| compound | space group | system | theory | remark | result |
|---|---|---|---|---|---|
| HfIrCuIn | F-43m | - | optPBE-vdW | - | frequency of the lowest Γ-point optical mode (negative values denote imaginary frequencies) 91.25 cm-1 |
| NiTaF6 | P4/mmm | P4/mmm order with 67% unlike pairs | DFT (LDA) | doubtful: it includes the strain energy of another functional's geometry | total-energy difference E − E(ordered Fm-3m) 135.0 meV per atom |
| LiBGeO₄ | I-4 | +1% biaxial strain in the (110) plane | DFT-PBEsol | without LO-TO splitting | highest-frequency Γ mode without LO–TO splitting 917 cm-1 |
| Cs2UI6 | P-3m1 | - | DFT-PBEsol | - | net magnetic moment μ 0.22 μB/atom |
| KSiO2H | Cmcm | - | DFT-r2SCAN | - | atomic volume 23.1 Å³/atom |
| ZrTi3B2 | P-1 | +0.75% biaxial strain in the (100) plane | DFT-HSE06 | - | atomic volume 14.0 Å³/atom |
| NbSTe | Cm | at 6 GPa | optB86b-vdW | doubtful: the average over energy may be far from the value at the Fermi level itself, and can even change the other way | DOS within ~0.4 eV of E_F 0.693 states/eV per atom |
| NiAgCu2 | P2/m | +1% biaxial strain in the (100) plane | DFT-HSE06 | - | theoretical band gap 0.00 eV |
| Pt3TaTeSe7 | Pm | - | TASK | - | DOS within ~0.4 eV of E_F 0.367 states/eV per atom |
| MgCu₅S₅Se | P3m1 | +0.75% biaxial strain in the (0001) plane | DFT-HSE06 | - | DOS within ~0.4 eV of E_F 0.517 states/eV per atom |
| RbLi₂BrCl₂ | Immm | +0.8% uniaxial strain along [010] | DFT (LDA) | doubtful | hole eff. mass (directional harmonic avg.) 1.213 m₀ |
| CaK₂Se₂ | P-3m1 | - | PET-OMAD-S (machine-learned potential) | - | second-order elastic constant C44 15.23 GPa; ν_H 0.290; longitudinal sound velocity v_l (polycrystalline) 3.498 km s⁻¹; isotropic aggregate V_S 1.902 km s⁻¹; θ_D from elastic constants 201.6 K |